{"compound": "RuPd2Pt", "space_group": "P4mm", "method": "r²SCAN", "400–700 nm absorption cross section per volume of a sphere in water in the small-particle limit [μm²/μm³]": 8.7, "700–1350 nm absorption cross section per volume of a sphere in water in the small-particle limit [μm²/μm³]": 1.7}